[r²SCAN] O diffusion along the Σ3 (111)[1-10] symmetric tilt grain boundary in bcc Ta (remark: this method missed its lab check): migration barrier of the interstitial O (along [1-10]) = 1.96 eV, migration barrier of the interstitial O (along [11-2]) = 1.96 eV